First-principles data

* AuZnP₃ (C2/m): PBE (remark: doubtful: it includes the strain energy of another functional's geometry) formation energy per atom -0.03 eV/atom
* ordered GaTe₀.₇₅Se₀.₂₅ (P3̄m1), bismuth replacing tellurium (site 3 of 3), 1 in 18: MACE-MPA-0+D3(BJ) (machine-learned potential) substitution energy 1.05 eV
* MgCd₂Zn₃O₆ (P31m), (101̄0) slab, 10.2 Å film: r2SCAN average nearest-neighbor distance 1.963 angstrom, film thickness (nucleus to nucleus) 8.399 angstrom, closest atom–atom distance 1.864 angstrom
* vanadium(IV) oxide, (100) thin film, about 11 Å thick, with Se for the outermost O: vdW-DF-C09 total magnetic moment per atom 0.34 μ_B/atom